Computed values

crystal  case  theory  result
monoclinic (P21/c) ZrO2 with Mg on 3.12% of the cation sites and compensating vacancies on 1.56% of the O sites  clamped to the polar phase's (001) plane at +2% biaxial strain, in its own lowest orientation, one quasi-random Zr31MgO63 cell  r2SCAN+rVV10  mean Bader charge of Mg 1.77 e; mean Bader charge of Zr 2.68 e; mean Bader charge of O -1.35 e
monoclinic (P21/c) Hf0.5Zr0.5O2 with Mg on 3.12% of the cation sites and compensating vacancies on 1.56% of the O sites  clamped to the polar phase's (001) plane at +2% biaxial strain, in its own lowest orientation, one quasi-random Zr16Hf15MgO63 cell  r2SCAN+rVV10  mean Bader charge of Mg 1.77 e; mean Bader charge of Hf 2.72 e; mean Bader charge of Zr 2.68 e; mean Bader charge of O -1.36 e